Calculated properties

Task: estimate the r2SCAN+rVV10 result for NiAuTe [C2/m].
Answer: E_f -0.10 eV atom⁻¹

Q: What does linear response in r2SCAN give for V3B4 [Immm, No. 71]?
A: The electron-phonon coupling constant λ (r2SCAN) is 0.28.

Q: What does r2SCAN+rVV10 give for BaTa2Se2S2 [Pmm2, No. 25]?
A: The bulk modulus is 77 GPa.

Task: estimate the r2SCAN+rVV10 result for AlSbO3S [P-1, No. 2].
Answer: cell volume per atom 15.2 Å³ per atom

Task: estimate the r2SCAN+rVV10 result for HgBeSe2 [R3m, No. 160].
Answer: E_f -0.47 eV atom⁻¹

Task: estimate the r2SCAN+rVV10 result for ScTaO3S [P-1, No. 2].
Answer: ρ 6.03 g/cm^3, E_hull (compound itself excluded from the hull) 70 meV/atom and cohesive energy (E_coh) 7.00 eV atom⁻¹

Q: What does r2SCAN+U give for MgNiZrO4 [P2, No. 3]?
A: The ρ is 5.25 g/cm^3 and the E_hull (compound itself excluded from the hull) is 38 meV/atom.

Q: What does r2SCAN+rVV10 give for NaInGeAs [R-3m, No. 166]?
A: The total magnetic moment per atom is 0.00 μ_B/atom.